K5H4Br in #71
functional: r2SCAN meta-GGA
effective mass of electrons: 0.63 m₀

InAl2B2N5 in #44
functional: r2SCAN meta-GGA
remark: doubtful
effective mass of electrons: 0.46 m₀

LaAlCl6 in Fm-3m
functional: r2SCAN meta-GGA
remark: doubtful
effective mass of electrons: 5.89 m₀

MgTiN2 in #59
functional: r2SCAN meta-GGA
remark: doubtful
effective mass of electrons: 0.43 m₀

Sc2Si4O11 in P-1
functional: TASK
remark: doubtful
effective mass of electrons: 2.69 m₀

Li2BaSnO4 in #121
functional: MGGAC
effective mass of electrons: 0.49 m₀

MgZn2Se3 in #156
functional: DFT-LDA
effective mass of electrons: 0.11 m₀

Ti2Sn2Te3SSe4 in P1
functional: r2SCAN meta-GGA
effective mass of electrons: 0.61 m₀

NaLiSrSiO4 in #82
functional: MS2
effective mass of electrons: 0.45 m₀

K2NaI2Br in Immm
functional: GGA-PBEsol
effective mass of electrons: 0.32 m₀

ZnIn2S2Se2 in C2
functional: PBEsol+U
effective mass of electrons: 0.15 m₀

Na2CaSnCl6 in #146
functional: TASK
remark: doubtful
effective mass of electrons: 4.93 m₀

Rb2TlPO4 in #121
functional: HSEsol
effective mass of electrons: 1.72 m₀

KRbNa2ZrS3Se in #8
functional: r2SCAN meta-GGA
effective mass of electrons: 0.70 m₀

ordered ZnS0.2Te0.8 in #160
functional: DFT-LDA
effective mass of electrons: 0.12 m₀

ScYTa2O8 in P2
functional: r2SCAN+rVV10
remark: doubtful
effective mass of electrons: 2.53 m₀

SrCdOSe in #186
functional: AM05
effective mass of electrons: 0.18 m₀

ordered CdS0.4Te0.6 in #119
functional: GGA-PBEsol
effective mass of electrons: 0.06 m₀

RbOsF6 in R-3m
functional: DFT-LDA
remark: doubtful
effective mass of electrons: 5.31 m₀

NaTlIn2Cl4 in P2/m
functional: r2SCAN meta-GGA
effective mass of electrons: 0.50 m₀

ScInAl2N4 in #10
functional: mBJ
remark: doubtful
effective mass of electrons: 0.73 m₀

Sr2AgCuS4 in #12
functional: r2SCAN meta-GGA
remark: doubtful: the gap is so narrow that the bands may be inverted
effective mass of electrons: 0.33 m₀

La2HfZrN2O4 in #5
functional: r2SCAN meta-GGA
effective mass of electrons: 0.68 m₀

Rb2K3LiO2Te in #25
functional: GGA-PBEsol
effective mass of electrons: 0.38 m₀

Ba2LuAsO6 in #225
functional: GGA-PBEsol
effective mass of electrons: 0.37 m₀

Mg2Zn2STe3 in #25
functional: r2SCAN meta-GGA
effective mass of electrons: 0.19 m₀

K2NaIBr2 in Immm
functional: GGA-PBEsol
effective mass of electrons: 0.34 m₀

BeZn5Se6 in #156
functional: optB86b-vdW+U
effective mass of electrons: 0.13 m₀

CdHg2Zn3S6 in #25
functional: r2SCAN meta-GGA
effective mass of electrons: 0.13 m₀

BaMg2P2O8 in #147
functional: r2SCAN meta-GGA
effective mass of electrons: 0.53 m₀

KNaSrSn in #216
functional: GGA-PBEsol
effective mass of electrons: 0.24 m₀

FrRb2TaO4 in I-42m
functional: DFT-LDA
effective mass of electrons: 0.43 m₀